Calculated properties

r²SCAN run on β-magnesium molybdate finished: self-trapping energy E_ST for electrons = 0.89 eV, electron polaron level depth (E_CBM − ε_pol) = 2.02 eV, Mo-centered electron polaron level depth = 2.02 eV
r²SCAN run on Tl3InTiGeO10 (space group P21/m) (remark: no self-trapped carrier was found) finished: self-trapping energy E_ST for electrons = 0.00 eV